Crystal & Symmetry & Case & Functional & Broken-bond density [per nm²] & Longitudinal stiffness coefficient C_nnnn along the plane normal n [GPa] \\
\hline
MoP & P-6m2 & brittle cleavage parallel to the (10-10) crystallographic plane, structure type: WC, bulk layer spacing at the cut: 1.87 Å, terminations of the two faces: P/Mo & r²SCAN & 19.4 & 366 \\
Cd & P63/mmc & cleavage on the (10-10) plane, cut between atomic planes 1.71 Å apart & r²SCAN & 34.9 & 128 \\
TiO2 & P42/mnm & brittle cleavage parallel to the (001) crystallographic plane, rutile form, two Ti–O-terminated surfaces, layer spacing at the cut 1.48 Å before cleavage & r²SCAN & 18.9 & 517 \\
ZrS2 & P-3m1 & brittle cleavage parallel to the (10-10) crystallographic plane, 1T polytype, cleaved between atomic planes 1.06 Å apart, S-terminated on both sides & r2SCAN+rVV10 & 9.3 & 143 \\
Cu3Sn & Pmmn & brittle cleavage parallel to the (010) crystallographic plane, D0a structure, b shortest and a longest axis, split between atomic layers 2.14 Å apart, each fracture surface with an outer layer of Cu and Sn & r²SCAN & 45.9 & 213 \\
GaP & P63mc & brittle cleavage parallel to the (10-10) crystallographic plane, hexagonal wurtzite, split between atomic layers originally 2.22 Å apart, Ga and P in both surface layers & r²SCAN & 8.2 & 170 \\